Computed values

RPBE//rev-vdW-DF2 predicts that the reaction RhHCl2* + H* → RhCl2* + H2* on the Rh(111) surface (remark: only an estimate, as no saddle converged) has an activation barrier with respect to the separately adsorbed reactants of 0.44 eV. optB88-vdW//rev-vdW-DF2 predicts that the reaction CH2CHO* + O* → CH2CO* + OH* on the Ir(111) surface (remark: the same calculation in rev-vdW-DF2 missed its lab check; a lower path, on which other bonds change too, may exist) has an activation barrier with respect to the separately adsorbed reactants of 1.41 eV. optB88-vdW//rev-vdW-DF2 gives the reaction NH3* + O* → NH2* + OH* on Ru(0001) precovered with 5.9 O per nm² (1.02 nm² cell) (remark: the same calculation in rev-vdW-DF2 missed its lab check on clean surfaces' barriers) an activation barrier with respect to the separately adsorbed reactants of 1.27 eV, an E_a of the reverse step, with the products adsorbed apart as the reference of 0.37 eV and a transition-state destabilization relative to the clean surface, both energies referenced to the gas (positive = less stable) of 0.44 eV. r2SCAN+rVV10//rev-vdW-DF2 predicts that the reaction MoH2* + H* → MoH* + H2* on Mo(111) (remark: the same calculation in rev-vdW-DF2 missed its lab check; the top lies below the separated reactants or products) has an activation barrier with respect to the separately adsorbed reactants of 1.13 eV.